Simulation summary

Calculations on a freestanding Hf0.5Zr0.5O2 membrane with (001) faces and 6 cation layers, derived from the tetragonal P42/nmc polymorph (Miller indices referred to a 3.6 × 3.6 × 5.2 Å cell, alternating Hf and Zr planes, 2 O each replaced by 2 F per surface per 26 Å² cell) with LDA on r2SCAN+rVV10 geometries (remark: not checked against measurements; the bare film is only metastable; it may have no barrier to the lower form; only metastable) yield an energy change from the bare film (per O replaced by 2 F, taking up HF and giving off H2O, negative if favorable) of -2.184 eV.
With one-shot HSE06 on r2SCAN+rVV10 orbitals and geometries, we obtain for a free-standing (110) film of 6 cation layers cut from tetragonal (P42/nmc) HfO2 (indexed on a 3.6 × 3.6 × 5.2 Å cell, with 1 NH3 taken up on each face per 26 Å² cell) (remark: not checked against measurements; it may have no barrier to the lower form; the bare film was held to its symmetry; only metastable) an energy change from the bare film (per NH3 taken up, negative if favorable) of -1.057 eV.